First-principles data

## Al1 As3 Ga1 In2 Sb1 in Pmm2, orthorhombic
r2SCAN meta-GGA results
calculated electronic band gap: 0.56 eV

## Si4 Ti1 W1 in F222, orthorhombic, (110) facet, film 6.0 angstroms in thickness
optB86b-vdW results
calculated electronic band gap: 0.00 eV

## Ga1 In1 S1 Se1 in Cm, monoclinic
HSE06@PBE results
calculated electronic band gap: 1.55 eV

## ZrNF in P21/c, (001) surface, 10.6 Å film
HSE06@PBE results
calculated electronic band gap: 2.45 eV

## ordered W$_{0.5}$Mo$_{0.5}$Te$_2$ in Pmn2$_1$, orthorhombic, ultrathin sheet, 2-layer-thick film
r²SCAN+SOC results
calculated electronic band gap: 0.00 eV

## Cd2 Hg1 S1 Se2 in Imm2, orthorhombic
HSE06@PBE results
calculated electronic band gap: 1.00 eV

## InAl3O6 in Cm
rVV10 results
calculated electronic band gap: 2.99 eV

## Co2 Pd1 in P$\bar{3}$m1, trigonal, (10$\bar{1}$0) facet, film 9.1 angstroms in thickness
DFT (PBE) results
calculated electronic band gap: 0.00 eV

## C1 Si7 in Cm, monoclinic, (010) facet, film 3.6 angstroms in thickness
r2SCAN meta-GGA results
calculated electronic band gap: 0.83 eV

## Si4GeSn3 in Pm
AM05 results
calculated electronic band gap: 0.00 eV

## wurtzite MgTe in P63mc, (10-10) surface, 15.8 Å film
PBEsol+D3 results
calculated electronic band gap: 2.39 eV
experiment: bulk MgTe (β, wurtzite, P63mc): band gap 3.49 eV (direct)

## PbGeSi4C4Sn2 in Cm
DFT (PBEsol) results
calculated electronic band gap: 0.00 eV